Formula, Functional, Remark, Phonon heat capacity Cv(500 K) in the harmonic approximation [J g⁻¹ K⁻¹], Phonon heat capacity Cv(600 K) in the harmonic approximation [J g⁻¹ K⁻¹]
amorphous Sn0.79Al0.07In0.07Zn0.07O1.86, r2SCAN+rVV10, a learned potential made the glass, 0.460, 0.475
"amorphous carbon-hydrogen (66.7 at.% C and 33.3 at.% H, 1.8 g/cm3)", r2SCAN+rVV10, a learned potential made the glass, 1.58, 1.81